| formula | symmetry | system | method | result |
|---|---|---|---|---|
| cyclododecasulfur (S) | - | scheme: MBD, parts: molecules | HSE06+MBD (on r2SCAN+rVV10's structures) | crystal lattice energy calculated with HSE06 and the MBD van der Waals correction 81.8 kJ mol⁻¹ |
| Nb$_{2}$PdSe$_{6}$ | C2/m, No. 12 | - | r2SCAN | total magnetic moment per atom 0.00 μ_B/atom |
| CsK2Au7 | Amm2 | - | r2SCAN | G 17 GPa; E-modulus 46 GPa |
| NdAu3In3 | Pmmn | (121) surface | r2SCAN | surface energy 0.77 J m⁻² |
| PbAl$_{2}$Sb$_{2}$O$_{7}$ | R32, No. 155 | - | r2SCAN | total magnetic moment per atom 0.00 μ_B/atom |
| MgGa2SnN4 | Pmn21 | - | HSE06 | calculated energy band gap 2.57 eV |
| ordered Hf$_{0.25}$Zr$_{0.75}$C | Pm-3m, No. 221 | - | r2SCAN | formation energy -1.02 eV per atom |
| Cu$_{3}$Ru$_{4}$O$_{12}$ | Im-3, No. 204 | - | r2SCAN | theoretical density 6.61 g/cm³; decomposition energy ΔE$_{d}$ (compound minus competing phases) -6 meV/atom; E$_{coh}$ 4.75 eV per atom; density of states at the Fermi level 0.25 per eV per atom |
| FeCo$_{4}$Al | P3m1, No. 156 | - | r2SCAN | bulk modulus B 186 GPa |
| Ni$_{2}$CrS$_{4}$ | Imma, No. 74 | - | r2SCAN | theoretical density 4.43 g/cm³; decomposition energy ΔE$_{d}$ (compound minus competing phases) 20 meV/atom; E$_{coh}$ 4.19 eV per atom; density of states at the Fermi level 0.36 per eV per atom |
| Ho4PdGa12 | Im-3m | (110) surface | r2SCAN | surface energy 1.15 J m⁻² |
| ZrBeB | P-6m2, No. 187 | - | r2SCAN | mean atomic volume 11.8 Å³ per atom |